Computed values

| compound | space group | case | theory | N(E) within ~0.4 eV of EF [states/eV per atom] |
|---|---|---|---|---|
| TaWMo2S8 | Pm | neutral Mo vacancy (V_Mo) (site 1 of 2), 24-atom cell | rVV10 | 0.463 |